DFT results

hybrid DFT (HSE06) run on CdHgMn2Te4 (P3m1) (remark: not the ground state) finished: lowest optical phonon at the zone centre (negative if imaginary) = 22.35 cm⁻¹